bare (10-10) face of GaN with +1.5% strain parallel to the surface, reaction Ga(CH3)3(g) → Ga(CH3)2* + CH3* (dissociative adsorption; Ga(CH3)2 goes to the N atom and CH3 to the Ga atom) at two bonded surface atoms (bare Ga and bare N), surface cell area 1.35 nm² | RPBE//r²SCAN+rVV10 (remark: not checked against measurements) | adsorption energy before reaction (negative if bound) -0.13 eV | reaction energy (from the separated reactants to the product) -1.18 eV
CH3OH* dissociation into CH3* and OH* on Ir(111) with 3.9 preadsorbed CO per nm², 1.03 nm² surface supercell | rev-vdW-DF2 (remark: this method missed its lab check on clean surfaces' barriers) | activation barrier from the adsorbed reactant 1.98 eV | reverse activation barrier from the separately adsorbed products 1.87 eV | energy of the transition state relative to the gas-phase reactant 1.39 eV | energy of the transition state less that on the clean surface, both relative to the gas -0.05 eV